Within RPBE, a regular near-interface Hf-O bond for (100)-oriented orthorhombic HfO2 on amorphous SiO2 (0.6 Å into the orthorhombic HfO2 from interface 1, total charge 0, reaction: Hf-O + H2 → Hf-H + H-O) (remark: one path at one site in one model; not checked against measurements) is found to have an energy of the initial state relative to the neutral site alone and H2 in the gas of 0.45 eV, an energy of the transition state relative to the neutral site alone and H2 in the gas of 2.18 eV and an energy of the final state relative to the neutral site alone and H2 in the gas of 1.39 eV. Within r2SCAN+rVV10, an O vacancy near the interface of La-doped HfO2/SiO2 on Si(001) (1.0 Å into the amorphous HfO2 from interface 2, the first interface of SiO2 with HfO2, total charge 0, reaction: the O vacancy + H2 → 2 H on its cations) (remark: one path at one site in one model; not checked against measurements) is found to have an energy of the initial state relative to the neutral site alone and H2 in the gas of 0.05 eV, an energy of the transition state relative to the neutral site alone and H2 in the gas of 0.48 eV and an energy of the final state relative to the neutral site alone and H2 in the gas of -0.60 eV.